compound & symmetry & case & method & remark & result \\
\hline
beta-MoB & Cmcm & - & r²SCAN+SOC & not checked against measurements & product ρλ of resistivity and mean free path (constant mean free path, along a) 9.26 ×10⁻¹⁶ Ω m²; product ρλ of resistivity and mean free path (constant mean free path, along b) 7.88 ×10⁻¹⁶ Ω m²; product ρλ of resistivity and mean free path (constant mean free path, along c) 5.71 ×10⁻¹⁶ Ω m²; product ρλ of resistivity and mean free path (constant mean free path, averaged over directions) 7.32 ×10⁻¹⁶ Ω m² \\
β-ZrSi & Cmcm & - & LAK & not checked against measurements & product ρλ of resistivity and mean free path (constant mean free path, along a) 26.1 ×10⁻¹⁶ Ω m²; product ρλ of resistivity and mean free path (constant mean free path, along b) 23.8 ×10⁻¹⁶ Ω m²; product ρλ of resistivity and mean free path (constant mean free path, along c) 20.8 ×10⁻¹⁶ Ω m²; product ρλ of resistivity and mean free path (constant mean free path, averaged over directions) 23.4 ×10⁻¹⁶ Ω m² \\
alpha′-Ag3In & Pm-3m & - & RPBE & not checked against measurements & product ρλ of resistivity and mean free path (constant mean free path) 9.50 ×10⁻¹⁶ Ω m² \\
Ca2MgPt2 & Immm & - & DFT-PBEsol & not checked against measurements & product ρλ of resistivity and mean free path (constant mean free path, along a) 13.0 ×10⁻¹⁶ Ω m²; product ρλ of resistivity and mean free path (constant mean free path, along b) 12.7 ×10⁻¹⁶ Ω m²; product ρλ of resistivity and mean free path (constant mean free path, along c) 19.8 ×10⁻¹⁶ Ω m²; product ρλ of resistivity and mean free path (constant mean free path, averaged over directions) 14.5 ×10⁻¹⁶ Ω m² \\
Li2AuBi & F-43m & r2SCAN structure & r²SCAN+SOC & the lattice has imaginary phonons at 295 K in one or more functionals & product ρλ of resistivity and mean free path (constant mean free path) 67.2 ×10⁻¹⁶ Ω m² \\
B2 IrAl & Pm-3m & r2SCAN structure & LAK & - & product ρλ of resistivity and mean free path (constant mean free path) 26.5 ×10⁻¹⁶ Ω m² \\
B20 PdAl & - & - & TASK & not checked against measurements & product ρλ of resistivity and mean free path (constant mean free path) 18.5 ×10⁻¹⁶ Ω m² \\
Mo & - & r2SCAN-relaxed structure & r²SCAN+SOC & - & product ρλ of resistivity and mean free path (constant mean free path) 6.32 ×10⁻¹⁶ Ω m² \\
YNiGe2 & Cmcm & DFT-r2SCAN optimised structure, a0 < c0 < b0 & r²SCAN+SOC & - & product ρλ of resistivity and mean free path (constant mean free path, along a) 12.8 ×10⁻¹⁶ Ω m²; product ρλ of resistivity and mean free path (constant mean free path, along b) 22.7 ×10⁻¹⁶ Ω m²; product ρλ of resistivity and mean free path (constant mean free path, along c) 12.6 ×10⁻¹⁶ Ω m²; product ρλ of resistivity and mean free path (constant mean free path, from the conductivity's mean over directions) 14.9 ×10⁻¹⁶ Ω m² \\
Ta3B2 & P4/mbm & r2SCAN-relaxed structure & DFT (r2SCAN) & - & product ρλ of resistivity and mean free path (constant mean free path, along a) 18.0 ×10⁻¹⁶ Ω m²; product ρλ of resistivity and mean free path (constant mean free path, along c) 11.4 ×10⁻¹⁶ Ω m²; product ρλ of resistivity and mean free path (constant mean free path, from the conductivity's mean over directions) 15.1 ×10⁻¹⁶ Ω m² \\
TiN & - & r2SCAN-relaxed structure & LAK & - & product ρλ of resistivity and mean free path (constant mean free path) 6.00 ×10⁻¹⁶ Ω m² \\
LaAuAl3 & I4mm & r2SCAN-relaxed structure & DFT (r2SCAN) & - & product ρλ of resistivity and mean free path (constant mean free path, along a) 22.1 ×10⁻¹⁶ Ω m²; product ρλ of resistivity and mean free path (constant mean free path, along c) 23.5 ×10⁻¹⁶ Ω m²; product ρλ of resistivity and mean free path (constant mean free path, from the conductivity's mean over directions) 22.5 ×10⁻¹⁶ Ω m² \\
ullmannite-type PdSbS & P213 & r2SCAN structure & hybrid DFT (HSE06) & - & product ρλ of resistivity and mean free path (constant mean free path) 38.7 ×10⁻¹⁶ Ω m² \\
LiRh3 & Imm2 & DFT-r2SCAN optimised structure, a0 < c0 < b0 & r²SCAN+SOC & - & product ρλ of resistivity and mean free path (constant mean free path, along a) 4.68 ×10⁻¹⁶ Ω m²; product ρλ of resistivity and mean free path (constant mean free path, along b) 10.3 ×10⁻¹⁶ Ω m²; product ρλ of resistivity and mean free path (constant mean free path, along c) 7.11 ×10⁻¹⁶ Ω m²; product ρλ of resistivity and mean free path (constant mean free path, from the conductivity's mean over directions) 6.64 ×10⁻¹⁶ Ω m² \\
ThCr2Si2-type SrPd2Sb2 & - & r2SCAN-relaxed structure & DFT (r2SCAN) & - & product ρλ of resistivity and mean free path (constant mean free path, along a) 18.4 ×10⁻¹⁶ Ω m²; product ρλ of resistivity and mean free path (constant mean free path, along c) 11.7 ×10⁻¹⁶ Ω m²; product ρλ of resistivity and mean free path (constant mean free path, from the conductivity's mean over directions) 15.5 ×10⁻¹⁶ Ω m² \\
YB6 & Pm-3m & r2SCAN-relaxed structure & r²SCAN+SOC & - & product ρλ of resistivity and mean free path (constant mean free path) 15.4 ×10⁻¹⁶ Ω m² \\
Au2ScAl & Fm-3m & - & hybrid DFT (HSE06) & not checked against measurements; the lattice has imaginary phonons at 295 K in one or more functionals & product ρλ of resistivity and mean free path (constant mean free path) 10.7 ×10⁻¹⁶ Ω m² \\
Ba3Cd2Sb4 & C2/m & structure optimized with r2SCAN, axes chosen so that a > c > b & hybrid DFT (HSE06) & without dispersion, so weakly bound layers or chains may lie too far apart; its Fermi surface is small, so slight doping could change this greatly; this method found a gap on its coarse mesh, which may be false & product ρλ of resistivity and mean free path (constant mean free path, from the conductivity's mean over directions) 324 ×10⁻¹⁶ Ω m² \\
AuTlSb & Pna21 & r2SCAN-relaxed structure, c < a < b & DFT-PBEsol & without dispersion, so weakly bound layers or chains may lie too far apart & product ρλ of resistivity and mean free path (constant mean free path, along a) 82.7 ×10⁻¹⁶ Ω m²; product ρλ of resistivity and mean free path (constant mean free path, along b) 37.2 ×10⁻¹⁶ Ω m²; product ρλ of resistivity and mean free path (constant mean free path, along c) 68.4 ×10⁻¹⁶ Ω m²; product ρλ of resistivity and mean free path (constant mean free path, from the conductivity's mean over directions) 56.0 ×10⁻¹⁶ Ω m² \\
Pd5ZnP & P4/mmm & - & RPBE & not checked against measurements & product ρλ of resistivity and mean free path (constant mean free path, along a) 17.8 ×10⁻¹⁶ Ω m²; product ρλ of resistivity and mean free path (constant mean free path, along c) 12.8 ×10⁻¹⁶ Ω m²; product ρλ of resistivity and mean free path (constant mean free path, averaged over directions) 15.8 ×10⁻¹⁶ Ω m² \\
LiIrAl2 & Fm-3m & - & LAK & not checked against measurements & product ρλ of resistivity and mean free path (constant mean free path) 8.46 ×10⁻¹⁶ Ω m² \\
LuRh3C & Pm-3m & r2SCAN-relaxed structure & LAK & - & product ρλ of resistivity and mean free path (constant mean free path) 99.9 ×10⁻¹⁶ Ω m² \\
MoPt2-type WPt2 & - & structure optimized with r2SCAN, axes chosen so that c > b > a & DFT-PBEsol & - & product ρλ of resistivity and mean free path (constant mean free path, along a) 5.03 ×10⁻¹⁶ Ω m²; product ρλ of resistivity and mean free path (constant mean free path, along b) 11.4 ×10⁻¹⁶ Ω m²; product ρλ of resistivity and mean free path (constant mean free path, along c) 18.6 ×10⁻¹⁶ Ω m²; product ρλ of resistivity and mean free path (constant mean free path, from the conductivity's mean over directions) 8.82 ×10⁻¹⁶ Ω m² \\
NaPd3O4 & Pm-3n & r2SCAN structure & DFT (r2SCAN) & - & product ρλ of resistivity and mean free path (constant mean free path) 21.3 ×10⁻¹⁶ Ω m² \\
Bi4I & C2/m & structure optimized with r2SCAN, axes chosen so that a > c > b & r²SCAN+SOC & without dispersion, so weakly bound layers or chains may lie too far apart & product ρλ of resistivity and mean free path (constant mean free path, from the conductivity's mean over directions) 58.6 ×10⁻¹⁶ Ω m² \\
CoPdO2 delafossite & - & r2SCAN-relaxed structure & r²SCAN+SOC & - & product ρλ of resistivity and mean free path (constant mean free path, along a) 15.5 ×10⁻¹⁶ Ω m²; product ρλ of resistivity and mean free path (constant mean free path, along c) 4520 ×10⁻¹⁶ Ω m²; product ρλ of resistivity and mean free path (constant mean free path, from the conductivity's mean over directions) 23.3 ×10⁻¹⁶ Ω m² \\
HfRhSn & P-62m & r2SCAN-relaxed structure & DFT-PBEsol & - & product ρλ of resistivity and mean free path (constant mean free path, along a) 244 ×10⁻¹⁶ Ω m²; product ρλ of resistivity and mean free path (constant mean free path, along c) 10.6 ×10⁻¹⁶ Ω m²; product ρλ of resistivity and mean free path (constant mean free path, from the conductivity's mean over directions) 29.3 ×10⁻¹⁶ Ω m² \\
Hf5Rh2In4 & Pbam & r2SCAN-relaxed structure, c < a < b & DFT-PBEsol & - & product ρλ of resistivity and mean free path (constant mean free path, along a) 66.0 ×10⁻¹⁶ Ω m²; product ρλ of resistivity and mean free path (constant mean free path, along b) 160 ×10⁻¹⁶ Ω m²; product ρλ of resistivity and mean free path (constant mean free path, along c) 15.0 ×10⁻¹⁶ Ω m²; product ρλ of resistivity and mean free path (constant mean free path, from the conductivity's mean over directions) 34.1 ×10⁻¹⁶ Ω m² \\
LaRh3Ga2 & P6/mmm & r2SCAN structure & DFT (r2SCAN) & - & product ρλ of resistivity and mean free path (constant mean free path, along a) 23.7 ×10⁻¹⁶ Ω m²; product ρλ of resistivity and mean free path (constant mean free path, along c) 5.62 ×10⁻¹⁶ Ω m²; product ρλ of resistivity and mean free path (constant mean free path, from the conductivity's mean over directions) 11.4 ×10⁻¹⁶ Ω m² \\
fluorite-type AuGa2 & - & - & r²SCAN+SOC & not checked against measurements & product ρλ of resistivity and mean free path (constant mean free path) 11.3 ×10⁻¹⁶ Ω m² \\
Nb3Ga2 & P4/mbm & r2SCAN-relaxed structure & r²SCAN+SOC & - & product ρλ of resistivity and mean free path (constant mean free path, along a) 25.6 ×10⁻¹⁶ Ω m²; product ρλ of resistivity and mean free path (constant mean free path, along c) 11.5 ×10⁻¹⁶ Ω m²; product ρλ of resistivity and mean free path (constant mean free path, from the conductivity's mean over directions) 18.1 ×10⁻¹⁶ Ω m² \\
filled skutterudite BaPt4Ge12 & - & r2SCAN-relaxed structure & LAK & - & product ρλ of resistivity and mean free path (constant mean free path) 19.2 ×10⁻¹⁶ Ω m² \\